Simulation summary

| formula | space group | system | theory | remark | ideal shear strength (ISS) taken as the first peak in true stress [GPa] | ideal-strength-to-shear-modulus ratio |
|---|---|---|---|---|---|---|
| Ni₂Al₃ | P3̄m1, #164 | D5₁₃ structure, (101̄1)[1̄21̄0] shear, all other stress components relaxed | r2SCAN | this method missed its lab check; the indices depend on the axes' setting, which may be turned 180° about c from the usual one | 17.8 | 0.184 |